Simulation summary

* Be8Hf9Te8 in P-3m1, #164: r2SCAN+rVV10 modulus of rigidity (G) 45 GPa, elastic modulus (E) 111 GPa
* Cu2Te2Se in P-1: r2SCAN meta-GGA modulus of rigidity (G) 17 GPa, elastic modulus (E) 44 GPa
* Ta5Ir31Pd4 in P-6m2, #187: r2SCAN meta-GGA modulus of rigidity (G) 182 GPa, elastic modulus (E) 462 GPa
* Ni4Cu7Zn in P6_3, #173: r2SCAN meta-GGA modulus of rigidity (G) 67 GPa, elastic modulus (E) 178 GPa
* La3GaC in Pnma, #62: r2SCAN meta-GGA modulus of rigidity (G) 29 GPa, elastic modulus (E) 75 GPa
* Ba12MoSn2SbP12 in P1, #1: r2SCAN+rVV10 modulus of rigidity (G) 22 GPa, elastic modulus (E) 57 GPa
* CaYAlGeO6 in Ibca, #73: r2SCAN meta-GGA modulus of rigidity (G) 75 GPa, elastic modulus (E) 193 GPa
* Mn2Pt6B in Fm-3m: r2SCAN meta-GGA modulus of rigidity (G) 58 GPa, elastic modulus (E) 159 GPa
* LaBiO2Se in I4_1/amd, #141: r2SCAN meta-GGA modulus of rigidity (G) 28 GPa, elastic modulus (E) 76 GPa
* zinc-blende BeSe in F-43m, #216: r2SCAN+rVV10 modulus of rigidity (G) 57 GPa, elastic modulus (E) 139 GPa
* SnF2·H2O in Cm: r2SCAN+rVV10 modulus of rigidity (G) 12 GPa, elastic modulus (E) 30 GPa
* TiN: DFT (PBEsol) modulus of rigidity (G) 202 GPa, elastic modulus (E) 497 GPa; vs measured: shear modulus 176.2 GPa, Young's modulus 450 GPa (298 K)